{"formula": "HfO2 on InGa3Zn2O8 (both amorphous)", "case": "O atom (bonded to 3 Hf at 2.02 to 2.29 Å; 2.1 Å from the defect's centre; 5.6 Å into the amorphous HfO2 from the other interface) at an O vacancy (charge +2; 5.8 Å into the amorphous HfO2 from the interface) in a stack", "xc": "DFT-HSE06", "remark": "one small model of the interface", "intrinsic-atomic-orbital (IAO) charge of O (ground state) [e]": -0.79}
{"formula": "Cu on Ti's site in amorphous TiSi", "case": "mean over sites", "xc": "DFT-r2SCAN", "remark": "not checked against measurements; a learned potential made the glass; other atoms move most in some hops; some hops differ from the host atom's; sites were chosen for an easy hop of the host's atom", "activation energy of the vacancy hop relative to Ti's own (barrier difference less binding) [eV]": -0.58}
{"formula": "atomic F adsorbate on the Al-terminated NiAl (100) facet", "case": "the most weakly bound atom of an adsorbed layer of 4.5 F atoms/nm² (3 per cell), with the others left on the surface, most stable site", "xc": "rev-vdW-DF2", "remark": "metastable, as a structure with another adatom moved lies lower", "vibrational frequency of F in the fixed host (lowest of three modes) [cm⁻¹]": 148, "vibrational frequency of F in the fixed host (middle of three modes) [cm⁻¹]": 200, "vibrational frequency of F in the fixed host (highest of three modes) [cm⁻¹]": 381}
{"formula": "a-InGaZnO (In:Ga:Zn = 2:1:2)", "case": "Zn atom (bonded to 4 O; 3.96 Å from the defect) at an O vacancy with one H 3.5 Å away (charge -1; as H on metal; the missing O was bonded to 2 In and 1 Zn; the metals nearest to the vacant site are In at 1.6 Å, Zn at 1.7 Å, Zn at 1.8 Å, In at 3.6 Å and Zn at 4.0 Å)", "xc": "HSE06 on r2SCAN geometries", "remark": "such values missed their lab check; a learned potential made the glass; metals trap two of the electrons, and in HSE06 such forms are almost never as stable as charge +1", "quadrupole coupling C_Q of ⁶⁷Zn [MHz]": 19.5}
{"formula": "BCl3 adsorbed on AlN(10-10) with one OH on each top Al and one H on each top N", "case": "coverage 1.08 per nm², intact", "xc": "rev-vdW-DF2//r2SCAN+rVV10", "remark": "not checked against measurements; the surface is metastable, as it has a lower form; a bond of the surface opens", "adsorption energy (negative if bound) [eV]": -1.46}
{"formula": "amorphous SiO2 with 4.1 OH per nm²", "case": "etch step (*O)2SiF2 + HF(g) → (*O)SiF3 + *OH (HF breaking the Si-O back bond, with a neighbouring group of the surface as the proton's relay), at a site where one Si atom starts bonded to F at 1.58, F at 1.58, O at 1.59, O at 1.61 Å, 1.45 nm² cell", "xc": "HSE06-D3(BJ)//r2SCAN+rVV10", "remark": "r2SCAN+rVV10 missed its lab check on barriers; one patch of a glass that a learned potential made; one site of one small amorphous model; the surface is metastable, as it has a lower form", "reverse barrier [eV]": 2.24}
{"formula": "orthorhombic Hf0.5Zr0.5O2 capacitor with W(001) electrodes and 6.0 excess oxygen atoms per nm²", "case": "added N atom (bonded to 4 W at 1.93 to 2.20 Å; in the electrode's outer plane that the polarization points towards) at N on O's site (in the electrode's outer plane that the polarization points towards) in a stack", "xc": "DFT-r2SCAN", "remark": "one small model of the interface; the stack has a lower, rebuilt form; includes a wider rearrangement of the stack; atoms move off their sites", "Bader charge of N (ground state) [e]": -1.49}
{"formula": "H2O adsorbed on Rh(211) precovered with 1.7 (Cp) per nm²", "case": "1.78 nm² cell", "xc": "RPBE//rev-vdW-DF2", "remark": "the same calculation in rev-vdW-DF2 missed its lab check on clean surfaces; the search may have missed a lower arrangement of the layer; the clean surface's cell may differ in width", "change in adsorption energy from the clean surface (positive if weaker) [eV]": 0.08}